Calculated properties

r2SCAN predicts that tetragonal CaMn4In8 (I4/mmm, no. 139) has a states at the Fermi level per eV per atom of its element (Ca 3d) of 0.27, a states at the Fermi level per eV per atom of its element (Mn 3d) of 0.53, a states at the Fermi level per eV per atom of its element (In 5s) of 0.071 and a states at the Fermi level per eV per atom of its element (In 5p) of 0.26.
r2SCAN predicts that tetragonal Sc5Al3C4 (P4/mbm, no. 127) has a states at the Fermi level per eV per atom of its element (Sc 3d) of 0.42, a states at the Fermi level per eV per atom of its element (Al 3p) of 0.21 and a states at the Fermi level per eV per atom of its element (C 2p) of 0.084.
r2SCAN gives LaZn2Ge2 (I4/mmm) a states at the Fermi level per eV per atom of its element (La 5d) of 0.30, a states at the Fermi level per eV per atom of its element (La 4f) of 0.13, a states at the Fermi level per eV per atom of its element (Zn 3d) of 0.012, a states at the Fermi level per eV per atom of its element (Ge 4s) of 0.051 and a states at the Fermi level per eV per atom of its element (Ge 4p) of 0.32.
r2SCAN+rVV10 gives Rb3Ce2MgS6 (C2/m) a states at the Fermi level per eV per atom of its element (Ce 5d) of 0.006, a states at the Fermi level per eV per atom of its element (Ce 4f) of 5.24 and a states at the Fermi level per eV per atom of its element (S 3p) of 0.003.
r2SCAN predicts that cubic TiCrRuGa (F-43m, no. 216) has a states at the Fermi level per eV per atom of its element (Ti 3d) of 0.075, a states at the Fermi level per eV per atom of its element (Cr 3d) of 0.057, a states at the Fermi level per eV per atom of its element (Ru 4d) of 0.010, a states at the Fermi level per eV per atom of its element (Ga 4s) of 0.003 and a states at the Fermi level per eV per atom of its element (Ga 4p) of 0.005.
r2SCAN gives monoclinic TiTa5C4 (C2/m, no. 12) a states at the Fermi level per eV per atom of its element (Ti 3d) of 0.39, a states at the Fermi level per eV per atom of its element (Ta 5d) of 0.43 and a states at the Fermi level per eV per atom of its element (C 2p) of 0.068.
r2SCAN predicts that Ni2Rh4Sn2B (I4/mmm) has a states at the Fermi level per eV per atom of its element (Ni 3d) of 1.02, a states at the Fermi level per eV per atom of its element (Rh 4d) of 0.65, a states at the Fermi level per eV per atom of its element (Sn 5s) of 0.012, a states at the Fermi level per eV per atom of its element (Sn 5p) of 0.049 and a states at the Fermi level per eV per atom of its element (B 2p) of 0.016.
r2SCAN predicts that tetragonal Mg2Zr2NiPtZn2 (P-4m2, no. 115) has a states at the Fermi level per eV per atom of its element (Zr 4d) of 1.09, a states at the Fermi level per eV per atom of its element (Ni 3d) of 0.42, a states at the Fermi level per eV per atom of its element (Pt 5d) of 0.23 and a states at the Fermi level per eV per atom of its element (Zn 3d) of 0.019.
r2SCAN predicts that Fe2P-type Pt2Ge (P-62m) has a states at the Fermi level per eV per atom of its element (Pt 5d) of 0.14, a states at the Fermi level per eV per atom of its element (Ge 4s) of 0.047 and a states at the Fermi level per eV per atom of its element (Ge 4p) of 0.17.
r2SCAN predicts that rhombohedral La2ScAl3 (R-3m, no. 166) has a states at the Fermi level per eV per atom of its element (La 5d) of 0.45, a states at the Fermi level per eV per atom of its element (La 4f) of 0.082, a states at the Fermi level per eV per atom of its element (Sc 3d) of 0.85 and a states at the Fermi level per eV per atom of its element (Al 3p) of 0.19.
r2SCAN predicts that tetragonal Sc5RhCu4 (P4/mmm, no. 123) has a states at the Fermi level per eV per atom of its element (Sc 3d) of 0.68, a states at the Fermi level per eV per atom of its element (Rh 4d) of 0.37 and a states at the Fermi level per eV per atom of its element (Cu 3d) of 0.10.
r2SCAN predicts that cubic MnPd3 (Fm-3m, no. 225) has a states at the Fermi level per eV per atom of its element (Mn 3d) of 0.080 and a states at the Fermi level per eV per atom of its element (Pd 4d) of 0.22.